Computed values

| Formula | Symmetry | System | Theory | Result |
|---|---|---|---|---|
| InAlGaN3 | Pmm2 | 2 + 2 superlattice | DFT-PBE | mean nearest-neighbour (NN) distance of aluminum for a coordination number of 4 1.923 Å |
| AlGaO3 | Cm | 2 + 2 superlattice | DFT-PBEsol | mean nearest-neighbour (NN) distance of aluminum for a coordination number of 4 1.775 Å; mean nearest-neighbour (NN) distance of gallium for a coordination number of 4 1.845 Å |
| ordered GaAl$_{0.5}$In$_{0.5}$O$_3$ | Cm | 1 + 1 superlattice | DFT-PBEsol | mean nearest-neighbour (NN) distance of aluminum for a coordination number of 4 1.799 Å; mean nearest-neighbour (NN) distance of indium for a coordination number of 4 2.130 Å |
| ordered Al$_{0.25}$In$_{0.5}$Ga$_{0.25}$N | Pm | 2 + 2 superlattice | DFT-PBE | mean nearest-neighbour (NN) distance of aluminum for a coordination number of 4 1.951 Å; mean nearest-neighbour (NN) distance of gallium for a coordination number of 4 2.001 Å |
| ordered Al$_{0.5}$Ga$_{0.5}$N | Pmc2$_1$ | 3 + 3 superlattice | DFT-PBE | mean nearest-neighbour (NN) distance of aluminum for a coordination number of 4 1.914 Å |